Calculated properties

Sr₃PBr₃ (space group Pm-3m) was studied in r2SCAN+D3(BJ)-ATM, where its directional harmonic mean hole mass ⟨1/mh*⟩⁻¹ equals 0.447 m0.
Within optB88-vdW, AlInHgTe₄ (space group I-4) is found to have a directional harmonic mean hole mass ⟨1/mh*⟩⁻¹ of 0.175 m0, a Hill-averaged shear modulus GH of 15.87 GPa, a Hill-averaged Young's modulus of 41.78 GPa, a stiffness matrix element C11 of 52.16 GPa and a stiffness matrix element C12 of 26.40 GPa.